Ti2C in P42/mnm was studied in r2SCAN, where its density ρ equals 4.54 g/cm³, its energy relative to competing phases equals 20 meV per atom, its E_coh equals 6.39 eV/atom and its electronic DOS g(EF) equals 0.62 per eV per atom.